low-density a-InGaZnO₄ model with ρ = 5.53 g·cm⁻³, O atom (bonded to 2 In and 2 Zn at 1.91 to 2.29 Å), no defects, quench #1 | DFT (r2SCAN) (remark: such values missed their lab check; a learned potential made the glass) | ¹⁷O quadrupolar coupling constant C_Q: -1.98 MHz | asymmetry parameter of the nuclear quadrupole interaction: 0.78